Within GGA-PBEsol, TiMoSi2(010) surface (P-6m2) (5.8 Å thick film) is found to have a mean distance to the nearest neighbour of 2.478 Å, a distance between the film's outermost nuclei of 4.363 Å and a shortest distance between two atoms of 2.454 Å.